When BaAg2IrBr8 [#2] is calculated with r2SCAN+rVV10, the number of 4d electrons per silver atom in filled states is 9.8, the occupied Ag 4d band center relative to the Fermi level is -2.71 eV, the number of 5p electrons per barium atom in filled states is 6.0, the occupied Ba 5p band center relative to the Fermi level is -12.28 eV, the number of 5d electrons per iridium atom in filled states is 7.5 and the occupied Ir 5d band center relative to the Fermi level is -2.54 eV.
When V11CrB8 [#10] is calculated with r2SCAN, the number of 3d electrons per vanadium atom in filled states is 3.9, the occupied V 3d band center relative to the Fermi level is -2.15 eV, the number of 3d electrons per chromium atom in filled states is 5.1, the occupied Cr 3d band center relative to the Fermi level is -2.10 eV, the number of 2p electrons per boron atom in filled states is 2.7 and the occupied B 2p band center relative to the Fermi level is -3.74 eV.